Crystal & Space group & System & Method & Result \\
\hline
MoTi$_2$Te$_6$ & #187 & in the W$_2$MoTe$_6$ lattice & rev-vdW-DF2 & mean density of states in a window of roughly ±0.2 eV centred on E$_F$ 0.527 states/eV per atom \\
SnPb$_4$S$_3$Se$_2$ & #139 & (110) plane strained biaxially by +3.6%, remaining dimensions unchanged & PBEsol & calculated minimum vertical band gap 0.157 eV \\